Ga<sub>3</sub>Ir<sub>2</sub>Mg<sub>3</sub>Rh in #189 | DFT (PBEsol) | elastic constant C<sub>44</sub>: 55.51 GPa | Hill-averaged Poisson ratio: 0.313 | polycrystalline longitudinal elastic wave velocity v<sub>l</sub>: 4.783 km/s | shear sound speed (polycrystalline): 2.497 km/s | Debye temperature Θ<sub>D</sub> from the average sound velocity: 334.9 K
HfPd2Au in P4/mmm | MACE-MPA-0 (machine-learned potential) | elastic constant C<sub>44</sub>: 65.18 GPa | Hill-averaged Poisson ratio: 0.351
GaLa<sub>6</sub>Sb<sub>2</sub> in #189 | SevenNet-l3i5 (machine-learned potential) | elastic constant C<sub>44</sub>: 16.71 GPa | Hill-averaged Poisson ratio: 0.388 | polycrystalline longitudinal elastic wave velocity v<sub>l</sub>: 3.406 km/s | shear sound speed (polycrystalline): 1.455 km/s | Debye temperature Θ<sub>D</sub> from the average sound velocity: 153.3 K
Al<sub>5</sub>NiSc<sub>3</sub> in #189 | SevenNet-l3i5 (machine-learned potential) | elastic constant C<sub>44</sub>: 53.16 GPa | Hill-averaged Poisson ratio: 0.319 | polycrystalline longitudinal elastic wave velocity v<sub>l</sub>: 6.283 km/s | shear sound speed (polycrystalline): 3.241 km/s | Debye temperature Θ<sub>D</sub> from the average sound velocity: 414.3 K
Cs2MgBr2Cl2 in I4/mmm | MACE-MPA-0+D3(BJ) (machine-learned potential) | elastic constant C<sub>44</sub>: 4.25 GPa | maximum phonon frequency at Γ (simulation cell): 224.3 cm-1 | alloy formation enthalpy from the I4/mmm parent compounds Cs<sub>2</sub>MgCl<sub>4</sub> and Cs<sub>2</sub>MgBr<sub>4</sub>: -12.43 meV/atom | Hill-averaged Poisson ratio: 0.311 | polycrystalline longitudinal elastic wave velocity v<sub>l</sub>: 2.918 km/s | shear sound speed (polycrystalline): 1.528 km/s
Ca2YAg in P4mm | MACE-MPA-0 (machine-learned potential) | elastic constant C<sub>44</sub>: 17.33 GPa | Hill-averaged Poisson ratio: 0.256 | polycrystalline longitudinal elastic wave velocity v<sub>l</sub>: 3.661 km/s | shear sound speed (polycrystalline): 2.098 km/s | Debye temperature Θ<sub>D</sub> from the average sound velocity: 217.2 K
RhNiCu2 in R-3m | PET-OMat-S (machine-learned potential) | elastic constant C<sub>44</sub>: 61.70 GPa | Hill-averaged Poisson ratio: 0.315 | polycrystalline longitudinal elastic wave velocity v<sub>l</sub>: 5.343 km/s | shear sound speed (polycrystalline): 2.775 km/s | Debye temperature Θ<sub>D</sub> from the average sound velocity: 400.7 K
ordered Ta<sub>0.5</sub>Nb<sub>0.5</sub>C in #160 | PET-OMat-S (machine-learned potential) | elastic constant C<sub>44</sub>: 202.7 GPa | Hill-averaged Poisson ratio: 0.265
Ir<sub>3</sub>Mg<sub>2</sub>Sb in #164 | DFT (PBEsol) | elastic constant C<sub>44</sub>: 50.42 GPa | Hill-averaged Poisson ratio: 0.355 | polycrystalline longitudinal elastic wave velocity v<sub>l</sub>: 4.387 km/s | shear sound speed (polycrystalline): 2.081 km/s | Debye temperature Θ<sub>D</sub> from the average sound velocity: 280.9 K
Hf2TaRu in P4/mmm | PET-MAD-S 1.6 (machine-learned potential) | elastic constant C<sub>44</sub>: 97.06 GPa | Hill-averaged Poisson ratio: 0.280 | polycrystalline longitudinal elastic wave velocity v<sub>l</sub>: 4.173 km/s | shear sound speed (polycrystalline): 2.306 km/s | Debye temperature Θ<sub>D</sub> from the average sound velocity: 289.7 K
Ag<sub>3</sub>CaSr<sub>2</sub> in #164 | PET-OMAD-S (machine-learned potential) | elastic constant C<sub>44</sub>: 16.05 GPa | Hill-averaged Poisson ratio: 0.285 | polycrystalline longitudinal elastic wave velocity v<sub>l</sub>: 3.189 km/s | shear sound speed (polycrystalline): 1.750 km/s | Debye temperature Θ<sub>D</sub> from the average sound velocity: 193.6 K
AgGdSi in #189 | MACE-MPA-0 (machine-learned potential) | elastic constant C<sub>44</sub>: 63.58 GPa | Hill-averaged Poisson ratio: 0.246 | polycrystalline longitudinal elastic wave velocity v<sub>l</sub>: 4.348 km/s | shear sound speed (polycrystalline): 2.523 km/s | Debye temperature Θ<sub>D</sub> from the average sound velocity: 303.5 K